DFT results

triclinic Li4FeN2 [P-1]; HSE06 hybrid DFT; calculated direct gap E_g^dir: 1.81 eV
KAg(NO3)2 [P21/c]; HSE06 hybrid DFT; calculated direct gap E_g^dir: 4.24 eV; bandgap calculated with spin–orbit coupling (SOC): 4.19 eV
trigonal Rb2Y2SeS3 [P3m1]; HSE06 hybrid DFT; calculated direct gap E_g^dir: 3.67 eV; bandgap calculated with spin–orbit coupling (SOC): 2.77 eV; calculated min. direct gap (incl. SOC): 3.63 eV
tetragonal La2Cu2O2TeS [P4mm]; HSE06 hybrid DFT; calculated direct gap E_g^dir: 2.30 eV; bandgap calculated with spin–orbit coupling (SOC): 2.12 eV; calculated min. direct gap (incl. SOC): 2.12 eV
monoclinic H2BOF3·H2O [P2_1/c]; HSE06 hybrid DFT; calculated direct gap E_g^dir: 9.64 eV; bandgap calculated with spin–orbit coupling (SOC): 9.58 eV
orthorhombic K3NbO(AsO4)2 [Pnma]; HSE06 hybrid DFT; calculated direct gap E_g^dir: 5.01 eV; bandgap calculated with spin–orbit coupling (SOC): 5.00 eV
monoclinic RbNa2GaI4 [P2/m]; HSE06 hybrid DFT; calculated direct gap E_g^dir: 3.71 eV; bandgap calculated with spin–orbit coupling (SOC): 3.53 eV; calculated min. direct gap (incl. SOC): 3.59 eV
monoclinic RbTlSiTe2S [C2/m]; HSE06 hybrid DFT; calculated direct gap E_g^dir: 2.32 eV; bandgap calculated with spin–orbit coupling (SOC): 2.10 eV; calculated min. direct gap (incl. SOC): 2.16 eV
monoclinic RbTlInCl3 [C2/m]; HSE06 hybrid DFT; calculated direct gap E_g^dir: 2.32 eV; bandgap calculated with spin–orbit coupling (SOC): 1.92 eV; calculated min. direct gap (incl. SOC): 2.24 eV
triclinic C12H12N8NiO [P-1]; HSE06 hybrid DFT; calculated direct gap E_g^dir: 5.16 eV
Sb2XeF12 [P21]; HSE06 hybrid DFT; calculated direct gap E_g^dir: 4.69 eV; bandgap calculated with spin–orbit coupling (SOC): 4.42 eV; calculated min. direct gap (incl. SOC): 4.44 eV
tetragonal Tl2CdF4 [I4/mmm]; HSE06 hybrid DFT; calculated direct gap E_g^dir: 4.86 eV; bandgap calculated with spin–orbit coupling (SOC): 4.61 eV; calculated min. direct gap (incl. SOC): 4.70 eV